Computed values

aqueous [MoF2(OH)3(H2O)]⁻, octahedral, triplet by B3LYP-D4/C-PCM with 12 explicit outer waters -> mean bond length ⟨Mo–F⟩ 2.050 Å, average Mo–O(hydroxide) bond length 1.953 Å, mean Mo–O(water) bond distance 2.332 Å, number of hydrogen bonds donated to outer-sphere water molecules 5, number of hydrogen bonds donated to the solute by outer-shell water molecules 9
[MoF7]⁻ anion in water, capped octahedral, singlet by B3LYP-D4/C-PCM with 12 explicit outer waters -> mean bond length ⟨Mo–F⟩ 1.893 Å, number of hydrogen bonds donated to outer-sphere water molecules 0.00, number of hydrogen bonds donated to the solute by outer-shell water molecules 3